Simulation summary

r2SCAN gives Cs2KFe(CN)6 (dicesium potassium hexacyanoferrate(III)) (P2_1/c) a Curie temperature of 0.25 K, a mean field temperature of 0.33 K, a Curie Weiss temperature of 0.33 K, a magnon bandwidth of 0.26 meV, a spin wave stiffness of 1.7 meV Å² and an exchange stiffness of 0.00 pJ/m.
r2SCAN gives B19 MoRh (Pmma) an interband ε2 (3 eV) of 30 and an interband ε2 (5 eV) of 11.
r2SCAN predicts that La2MgIr5B2 (P4/mbm) has an electrons per atom (filled shells, B 2p) of 2.5 and a band centre from the Fermi level (filled shells, B 2p) of -4.74 eV.
r2SCAN gives Rb5Au2Te (I4/mcm) a resistivity times mean free path along worst axis of 120 ×10⁻¹⁶ Ω m².
r2SCAN+rVV10 shifted to the HSE06 gap gives PH2F3 (Cmc2_1) a refractive index at 589 nm (along a) of 1.43, a refractive index at 589 nm (along b) of 1.44 and a refractive index at 589 nm (along c) of 1.47.
r2SCAN predicts that Ag3Bi3GeS8 (R-3m) has a gap slope with pressure of -74.3 meV/GPa, a theoretical gap slope with log volume of 4.47 eV, a theoretical least direct gap slope with log volume of 2.92 eV and a hydrostatic bulk modulus of 60.2 GPa.
r2SCAN predicts that CuAl (Pmmn) has a unscreened plasma energy of free electrons of 5.60 eV, a least unscreened plasma energy over polarisations of 4.98 eV, a lowest plasmon of 16.85 eV, a plasmonic quality −ε1/ε2 at 633 nm of 0.33, a sunlight absorbed by an opaque piece of 31 % and a daylight through a 10 nm film of 12 %.
r2SCAN gives Rb2PbP2O7 (C2/c) an electron effective mass of 1.20 m_e.
r2SCAN gives BaLa2MgCo (P4/mmm) a resistivity times mean free path along worst axis of 23.5 ×10⁻¹⁶ Ω m².
r2SCAN predicts that Y2ScZrN4 (P2/m) has an elastic constant (C11) of 396 GPa, an elastic constant (C12) of 101 GPa, an elastic constant (C13) of 105 GPa, an elastic constant (C22) of 397 GPa, an elastic constant (C23) of 105 GPa and an elastic constant (C33) of 410 GPa.
r2SCAN+rVV10 predicts that SnO (tin monoxide) (I4/m) (remark: elastically unstable) has a density of 5.23 g/cm³. As measured, SnO (tetragonal, P4/nmm) has a density of 6.446 g/cm³ (273 K).
r2SCAN predicts that NbW4Mo (C2/m) has a shear modulus of 135 GPa, a Young's modulus of 350 GPa, a Poisson ratio of 0.30, a density of 15.8 g/cm³, a hydrostatic bulk modulus of 287 GPa and a universal anisotropy index of 0.12.